Crystal  Symmetry  Case  Theory  Remark  Total spin magnetic moment of the cell [μ_B]  Largest on-site spin moment [μ_B]
hafnium zirconium selenide (Hf<sub>3</sub>ZrSe<sub>8</sub>)  #164  neutral Hf monovacancy (VHf) (site 2 of 2), 36-atom cell  PBE+D3(BJ)  doubtful: the moment doesn't fit the electron count, so bands are partly filled on this k-mesh  1.745  0.177